{"compound": "diamond cubic Si", "space_group": "Fd-3m", "system": "Al_Si–v_Si pair, charge -1, spin 1, about D3d symmetry, nucleus: Si with 4 Si at 2.36 to 2.39 Å, 4.0 Å from the atom with the most spin, mean of 6 alike", "method": "PBEsol on HSE06 geometries", "remark": "the ground state is unsure", "spin density integrated over the atom's Voronoi cell [electrons]": 0.011}